Calculated properties

Within RPBE//rev-vdW-DF2, the reaction N2H4* → NH2NH* + H* on Mo(110) precovered with 7.1 NH per nm² (1.12 nm² cell) (remark: not checked against measurements; the layer rearranges into a lower form than its reference; the layer has a lower arrangement that the search missed; the search may have missed a lower arrangement of the layer) is found to have a reaction energy with each species adsorbed separately of -1.03 eV.

a free-standing (110) slab of nonpolar orthorhombic (Pbcn) Hf$_{0.5}$Zr$_{0.5}$O$_2$ with 2 cation layers (indices based on a 5.0 × 5.7 × 5.2 Å unit cell, layered Hf/Zr ordering, bare surfaces) was studied in r²SCAN+rVV10 (remark: not checked against measurements), where its energy of the parent bulk crystal relative to the bulk monoclinic (P21/c) phase equals 131.8 meV per cation.

the gas-phase ion-pair formation e⁻ + nPr → CH3CH2CH⁺ (rearranged) + H⁻ + e⁻ (parent molecule: propyl radical) was studied in ωB97M-V//ωB97X-D3(BJ) (remark: not checked against measurements), where its E$_{th}$ (thermochemical, 0 K) equals 10.07 eV.

Within rev-vdW-DF2, the reaction AlH(CH3)* → AlH* + CH3* on Al/Ni-terminated NiAl(110) is found to have a r(Al···C) of the scissile bond in the transition structure of 2.99 angstrom, an absolute value of the transition-state imaginary frequency, frozen slab of 92 1/cm, a total net Bader charge of the adsorbed species in the TS geometry of 0.17 e and a ZPE correction to the forward barrier of -0.04 eV.

A C atom (bonded to O and Mo, and to 3 Co of the surface; one of 2 alike) of intact adsorbed Mo(CO)6 on bare Co(0001) (coverage 1.19 per nm²) was studied in r²SCAN on r²SCAN+rVV10 geometries (remark: at best metastable, as a reacted form is lower), where its ground-state QTAIM charge of C equals 0.38 e, its Bader atomic charge q(C) in the core-hole final state, hole charge counted equals -0.31 e, its spin magnetic moment localised on the carbon site in the ground state (GS) equals -0.08 Bohr magnetons, its C local magnetic moment (spin part, with core hole) equals -0.14 Bohr magnetons and its ΔN$_{Bader}$ of the adsorbate (core-hole state minus ground state, overestimates charge transfer) equals 1.11.

Within r2SCAN, N at the coincidence interface of Mo(110) with N-terminated TiN(111) (solute coverage 1 atom per 0.98 nm², 14:13 coincidence cell, 0.8° rotation, TiN strained 0.2% and -2.7%) (remark: not checked against measurements; an idealized interface, with no sites tried inside the TiN) is found to have an E$_{seg}$ at the most stable segregation site, relative to an interstitial site in bulk Mo (negative if bound) of -1.87 eV.

a single gas-phase pair of neutral Hg and Bi atoms (lowest state found, E(AB) − E(A) − E(B)) was studied in scalar-relativistic r²SCAN (remark: not checked against measurements), where its interaction energy at a separation of 0.45 Å equals 8522.9 eV, its interaction energy at a separation of 0.5 Å equals 5973.3 eV, its interaction energy at a separation of 0.6 Å equals 3197.6 eV, its interaction energy at a separation of 0.7 Å equals 1838.3 eV, its interaction energy at a separation of 0.8 Å equals 1098.0 eV and its interaction energy at a separation of 0.9 Å equals 677.7 eV.

gaseous SiEtF⁺ (doublet, cation of: ethylfluorosilicon) was studied in ωB97X-D3(BJ), where its Si Hirshfeld charge equals 0.81 e, its charge on the ethyl moiety from Hirshfeld population analysis equals 0.28 e, its F Hirshfeld charge equals -0.10 e, its unpaired spin population on silicon from Hirshfeld analysis equals 0.64, its Hirshfeld spin on the Et ligand equals 0.31 and its unpaired spin population on fluorine from Hirshfeld analysis equals 0.06.

Within LDA, wurtzite Al0.75Sc0.25N with Gd on 4.17% of the cation sites (stress-free, one quasi-random Al34Sc12Gd2N48 cell, uniform polarization reversal through the layered hexagonal structure) is found to have a c-axis spontaneous polarization, half the polarization change on switching of 113.7 μC/cm².

Within r²SCAN+rVV10, vacancy-compensated In-doped Pca2₁ ZrO$_2$, In on 6.25% of cation sites and vacancies on 1.56% of O sites (biaxially strained (-2%) (111) film, one Zr$_{30}$In$_2$O$_{63}$ special quasi-random supercell, monodomain state, direction 1 the long axis and direction 3 the polar axis, with P measured from fluorite) (remark: not checked against measurements) is found to have a d$_{33}$,f along the film normal of -3.72 pm/V.

Within harmonic transition-state theory on RPBE//rev-vdW-DF2, the reaction cyclo[CH(CH3)CH2CH2CH2CH2]* → cyclo[C(CH3)CH2CH2CH2CH2]* + H* on Ir(111) is found to have a 300 °C reverse rate constant per site at unit coverages, log10(k/s⁻¹) of 7.6 and a log10 of the reaction probability per gas-surface collision at 300 °C of -17.3.

a free-standing (101) slab of polar orthorhombic (Pca21) ZrO$_2$ with 6 cation layers (polar c axis, F⁻ adsorption on the positive face and F-for-O substitution on the negative face, 1 of each per 37 Å² surface cell) was studied in LDA on r²SCAN+rVV10 geometries (remark: not checked against measurements), where its γ$_{surf}$ (mean of both faces, relative to the crystal and free HF and H2O at 0 K) equals 1.2 J/m^2, its E$_{rel}$ w.r.t. bulk monoclinic P21/c, HF(g) and H$_2$O(g) at 0 K equals 486.5 meV per cation, its energy of the parent bulk crystal relative to the bulk monoclinic (P21/c) phase equals 40.1 meV per cation, its formation energy per surface charge pair from the bare film and HF, with H$_2$O as byproduct (negative values are favorable) equals -3.534 eV and its vacuum level difference between the polar faces (positive minus negative) equals -0.73 eV.

Within PBEsol (partly with r²SCAN force constants) + T-matrix and Boltzmann transport, a Co dopant on an Al site (Co$_{\mathrm{Al}}$) in zinc-blende aluminum monophosphide (F-43m) (defect charge -1, spin moment 3 μ$_B$, concentration 1·10²⁰ cm⁻³, neglecting scattering by free electrons and holes) (remark: the same calculation in r2SCAN missed its lab check on dopants that give free carriers; the defect's scattering is probably a little low; leaves out scattering by the defect's spin or reorientation) is found to have an average rate of phonon scattering by defects at 1 THz from bond-stiffness changes alone of 0.017 ns⁻¹, an average rate of phonon scattering by defects at 1.5 THz from bond-stiffness changes alone of 0.11 ns⁻¹, an average rate of phonon scattering by defects at 2 THz from bond-stiffness changes alone of 0.42 ns⁻¹, an average rate of phonon scattering by defects at 3 THz from bond-stiffness changes alone of 4.0 ns⁻¹, an average rate of phonon scattering by defects at 4 THz from bond-stiffness changes alone of 19 ns⁻¹ and an average rate of phonon scattering by defects at 6 THz from bond-stiffness changes alone of 25 ns⁻¹.

A substitutional O impurity (O$_{\mathrm{Ge}}$) in diamond-cubic germanium (1E20 defects/cm3 of charge -2, O shifted off its lattice site (interstitial-like, adjacent vacancy), phonon scattering by carriers not included) was studied in r²SCAN + T-matrix and Boltzmann transport (remark: this method missed its lab check on dopants that give free carriers; rough, as its electronic state depends on the k-points; rough, as an atom is too loosely held to be harmonic; sensitive to a small gap between the defect's levels), where its lattice thermal conductivity κ$_L$ at 200 K equals 29.9 W/(m·K), its lattice thermal conductivity κ$_L$ at 400 K equals 19.1 W/(m·K) and its lattice thermal conductivity κ$_L$ at 600 K equals 14.4 W/(m·K).

Within r²SCAN+rVV10, the band of the symmetric C-H stretch of CH3 bonded to C (one mode per cell) at the reacting site after the step Si-H* + Hf(NEtMe)4 → Si-NEtMe* + HfH(NEtMe)3 on H-saturated Si(100)-2×1 (two H per dimer, one on each Si) (simulation cell of 1.2 nm²) (remark: not checked against measurements; this method's intensities are noisy on Si and Ge, and weak ones by twofold or more; the product may have lower forms) is found to have an integrated IR absorption intensity per cell, polarised along the surface normal of 7.5 km/mol.

adsorbed ZrI$_4$ on alpha-cristobalite SiO$_2$(101), 4.9 single SiOH/nm² (molecularly adsorbed at 0.61 per nm²) was studied in rev-vdW-DF2//r²SCAN+rVV10 (remark: the same calculation in r2SCAN+rVV10 missed its lab check), where its adsorption energy E$_{ads}$ (negative = exothermic) equals -0.87 eV.